First-principles data

Task: estimate the RPBE//rev-vdW-DF2 result for loss of one H atom from adsorbed Ru(C2H5)F4 to the surface, forming Ru(C2H4)F4* and H*, on Al-terminated RuAl(100) (remark: this method puts whole depositions too far uphill).
Answer: reaction energy (each species adsorbed separately) 0.13 eV

Q: What does HSE06-D3//r2SCAN+rVV10 give for Cr(CO)6 adsorbed on hydroxylated monoclinic ZrO2(-111) with 4.5 × 10¹⁴ bridging OH per cm² (molecular adsorption, coverage 0.75 nm⁻²) (remark: not checked against measurements)?
A: The adsorption energy (negative if bound) is -0.82 eV.

Task: estimate the rev-vdW-DF2//r2SCAN+rVV10 result for the reaction Ru(tmm)(CO)3 → Ru(tmm)(CO)2* + CO (Ru(tmm)(CO)3 = tricarbonyl(trimethylenemethane)ruthenium) at a full inhibitor layer of (dimethylamino)trimethylsilane (bound by SiMe3(NMe2) + H* → SiC3H9* + C2H7N; 2.7 per nm²), less one molecule per cell, on amorphous WO3 slab with a surface OH density of 4.1 per nm², modeling the native oxide on tungsten (1.46 nm² supercell) (remark: not checked against measurements; one patch of a glass that a learned potential made).
Answer: reaction energy (from the separated reactants to the adsorbed products) 0.79 eV and reaction energy (from the separated reactants to the separated products) 0.93 eV

Q: What does transition-state theory on ωB97M(2)//PBE0-D3(BJ) give for the gas-phase reaction POCl3 + HF → POFCl2 + HCl (remark: not checked against measurements; the barrier from the reactants' complex may be much higher)?
A: The log10 of the rate per molecule in s⁻¹ under 100 Pa of the co-reactant (200 °C) is -19.3, the log10 of the rate per molecule in s⁻¹ under 100 Pa of the co-reactant (300 °C) is -15.3 and the log10 of the rate per molecule in s⁻¹ under 100 Pa of the co-reactant (400 °C) is -12.6.

Task: estimate the LAK on r2SCAN geometries result for an O atom (bonded to 1 In, 1 Ga and 1 Zn; 3.83 Å from the defect) at an O vacancy holding two H (charge +2; as one H on metal and a hydroxyl; the missing O was bonded to 2 In and 2 Zn; nearest metals In at 2.0 Å, In at 2.2 Å, Zn at 2.2 Å, Zn at 2.3 Å and Ga at 3.4 Å) in amorphous InGaZnO4 of low density (5.24 g/cm³) (remark: such values missed their lab check; a learned potential made the glass).
Answer: quadrupole coupling C_Q of ¹⁷O 5.70 MHz

Task: estimate the r2SCAN+rVV10//rev-vdW-DF2 result for the dissociation step Mo(HCl)(NH)Cl4(ad) → Mo(NH)Cl4(ad) + HCl(ad) on β-Mo2N(001) with mixed Mo/N termination (remark: this method puts whole depositions too far uphill; may include the slab's own magnetism).
Answer: reaction energy (each species adsorbed separately) -1.27 eV

Q: What does r2SCAN + Landauer transport give for MoSi2 (C11b structure) with Mo replaced by P at the (112)[1-10] STGB (GB solute coverage = 1.22 atoms nm⁻²) (remark: this method missed its lab check on pure metals' clean boundaries; may not be converged; sensitive to the cell, as the crystal has few channels)?
A: The specific resistance added to the clean boundary's is 8.4 fΩ m², the specific resistance is 23.3 fΩ m², the mean electron reflection probability is 75.1 % and the Landauer conductance per area is 0.03229 ×10¹⁵ S/m².

Q: What does CCSD(T)//PBE0-D3(BJ) give for the gas-phase reaction NbBr3 → NbBr2 + Br (remark: not checked against measurements)?
A: The reaction enthalpy at 298 K is 350.4 kJ/mol.

Task: estimate the transition-state theory on RPBE with r2SCAN+rVV10's prefactor result for a single Cu adatom at a B-type step on Cu(111) with Zn in every other edge site (remark: the same calculation in r2SCAN+rVV10 missed its lab check on barriers; the added element's arrangement is assumed).
Answer: rate per path of hopping along the step's foot (25 °C) 9.8e+06 s⁻¹, rate per path of hopping along the step's foot (100 °C) 1.2e+08 s⁻¹, rate per path of hopping along the step's foot (250 °C) 2e+09 s⁻¹ and rate per path of hopping along the step's foot (400 °C) 9.9e+09 s⁻¹

Q: What does rev-vdW-DF2 on r2SCAN+rVV10 geometries give for isolated Cs atom on free-standing monolayer h-BN with a tetravacancy (one N and its 3 neighbours removed) whose 6 rim sites are occupied by O (remark: the same calculation in r2SCAN+rVV10 missed its lab check)?
A: The binding energy (at its deepest site, against the free atom, positive if bound) is 0.94 eV, the energy relative to the free atom (at the transition state for passing through) is 0.74 eV, the energy relative to an adatom on the pristine sheet (at its deepest site) is -0.64 eV and the energy relative to an adatom on the pristine sheet (at the transition state for passing through) is 1.04 eV.

Q: What does HSE06 on r2SCAN geometries give for an In atom (bonded to 6 O; 2.78 Å from the defect) at interstitial H (charge -1; as a hydroxyl; nearest metals In at 2.6 Å, In at 2.7 Å, In at 2.8 Å, In at 2.8 Å and Zn at 3.1 Å) in amorphous In-Ga-Zn oxide (In:Ga:Zn = 4:2:3) (remark: such values missed their lab check, which had only other elements; a learned potential made the glass; it may ionize in a larger cell; metals trap two of the electrons, and in HSE06 such forms are almost never as stable as charge +1; includes a lasting rearrangement of the glass)?
A: The quadrupole coupling C_Q of ¹¹⁵In is 151 MHz.

Task: estimate the DFT-r2SCAN result for a magnesium-for-gallium substitution in zinc-blende GaAs (F-43m, #216) (q = -1).
Answer: Bader charge of As (mean over 4 atoms 2.5 Å from the defect's centre) -0.93 e and Bader charge of Ga (mean over 12 atoms 4.0 Å from the defect's centre) 0.67 e

Q: What does transition-state theory on optB88-vdW//r2SCAN+rVV10 give for the reaction MoCl5 → MoCl4* + Cl* at a full inhibitor layer of (dimethylamino)trimethylsilane (bound by SiMe3(NMe2) + H* → SiC3H9* + C2H7N; 3.4 per nm²), less one molecule per cell, on amorphous TiO2 with 4.1 OH/nm² (cell footprint 1.46 nm², gas pressure set to 10 Pa) (remark: not checked against measurements; a product has no bond to the surface, and might desorb; from a constrained structure, not a true saddle; one patch of a glass that a learned potential made; the product can fall back, so it assumes a further step that takes 1 s; with estimated vibrations)?
A: The log10 of the net rate per site in s⁻¹, ignoring competing reactions (250 °C) is -2.5, the log10 of the net rate per site in s⁻¹, ignoring competing reactions (400 °C) is -5.1 and the log10 of the net rate per site in s⁻¹, ignoring competing reactions (550 °C) is -6.7.

Task: estimate the ωB97M-V/SMD//B3LYP-D4 result for the intermediate in the aqueous cleavage of the Si-C bond of Si(OH)3-CH3 (a cluster model of a low-k organosilicate) by OH⁻ (3 further explicit waters, etchant at 1 mol/L, associative path; at this point: adduct).
Answer: Si-C Wiberg bond order (bond to the leaving group) 0.75, intrinsic atomic orbital charge on the central Si 1.77 e and intrinsic atomic orbital charge on the leaving C -0.92 e

Task: estimate the optB88-vdW//rev-vdW-DF2 result for the HI/Ir(111) adsorption system (remark: the same calculation in rev-vdW-DF2 missed its lab check on binding energies; some starts fell apart, so it may be short-lived).
Answer: harmonic free energy of adsorption at 10 Pa (200 °C) 0.35 eV, harmonic free energy of adsorption at 10 Pa (300 °C) 0.56 eV and harmonic free energy of adsorption at 10 Pa (400 °C) 0.77 eV

Task: estimate the r2SCAN-D4//ωB97X-D3(BJ) result for the gas-phase dissociative electron attachment e⁻ + Ga(SiMe3)Cl2 → Ga(SiMe3)Cl⁻ + Cl (remark: not checked against measurements).
Answer: thermochemical threshold energy at 0 K 2.72 eV

Task: estimate the RPBE ΔSCF on r2SCAN+rVV10 geometries result for an N atom (in C4H12N2Si; bonded to 2 C and Si, and to Rh of the surface) of reacted SiH2(NMe2)2 (split into C4H12N2Si (on Rh) and 2 × H (on Rh)) on bare Rh(111) slab (adsorbate coverage of 1.01 per nm²) (remark: its lab check passed, but had no case like this; other products may be lower).
Answer: core-level N 1s binding energy (from the Fermi level, calibrated to one measured line) 398.91 eV

Q: What does optB88-vdW//rev-vdW-DF2 give for the reaction AlCl2* → AlCl* + Cl* on Ni(111) (remark: the same calculation in rev-vdW-DF2 missed its lab check)?
A: The activation barrier from the adsorbed reactant is 0.12 eV.

Q: What does DFT-r2SCAN give for interstitial H at the Σ9 (114)[1-10] symmetric tilt grain boundary in bcc Mo (one H atom per 0.21 nm² of boundary, pulled along its normal at 0 K with the lateral lattice held, 36-site bicrystal 4.5 Å across at its narrowest with boundaries 14 Å apart, strain counted from the clean bicrystal's length)?
A: The distance between the H-Mo neighbours that the load stretches most (at 0% strain) is 2.14 Å and the radius of the largest void, to the nearest nucleus (at 0% strain) is 1.9 Å.

Q: What does ωB97M-V//ωB97X-D3(BJ) give for the gas-phase dissociation SnMe2Cl2⁺ → SnMeCl2⁺ + CH3 (remark: not checked against measurements)?
A: The dissociation energy at 0 K is 0.93 eV.

Q: What does r2SCAN on HSE06 geometries give for interstitial gold in baddeleyite-type HfO2 (charge 0, spin 1/2, about C1 symmetry, nucleus: O with 3 Hf at 2.12 to 2.23 Å and 1 Au at 2.26 Å, 2.26 Å from the atom with the most spin) (remark: this charge is never the stable one; in a test radical the isotropic part was over 25% off the all-electron value)?
A: The isotropic ¹⁷O hyperfine coupling a is -58.2 MHz and the axial ¹⁷O hyperfine coupling b (A∥ = a + 2b) is -31.8 MHz.

Q: What does r2SCAN+rVV10 give for HfO2 (polar orthorhombic Pca2₁) doped with Mg on 3.12% of the cation sublattice and charge-balanced by vacancies on 1.56% of O sites ((001) film, biaxial strain ε = 0%, one quasi-random cation arrangement in a Hf31MgO63 cell) (remark: not checked against measurements)?
A: The mean static permittivity (at fixed strain) is 20.7, the static permittivity normal to the film (at fixed strain) is 21.6, the mean optical permittivity is 4.66, the static permittivity along the long axis a (at fixed strain) is 18.4, the static permittivity along b (at fixed strain) is 22.1 and the static permittivity along the polar axis c (at fixed strain) is 21.6.

Task: estimate the rev-vdW-DF2 result for Ti(N(CH3)2)Cl adsorbed on N/Ti-terminated TiN(100) (remark: this method missed its lab check).
Answer: formation energy (against Ti(s), CH4(g), NH3(g), HCl(g) and H2(g)) -1.07 eV

Task: estimate the DFT (LDA) result for Al-substituted rutile TiO2 (16-f.u. supercell, 2 Al_Ti, 1 oxygen vacancy) (most energetically favorable configuration examined, (101) film with +2% biaxial misfit strain, symmetry P1, ideal rutile parent-cell axes) (remark: the same calculation in PBEsol on the r2SCAN+rVV10 structure missed its lab check; the rutile cell can't hold a distortion that may lower it; for one orientation of the dopants).
Answer: optical permittivity along a 6.09, optical permittivity along b 6.14 and optical permittivity along c 7.61